{"formula": "B2 HoMg (110) deposited on perovskite YScO3 (100)", "xc": "r2SCAN+rVV10 with HSE06 band edges", "remark": "this method failed a lab check: a barrier's change between two metals on one substrate; 4f levels left out", "electron barrier [eV]": 1.69, "hole barrier [eV]": 4.61}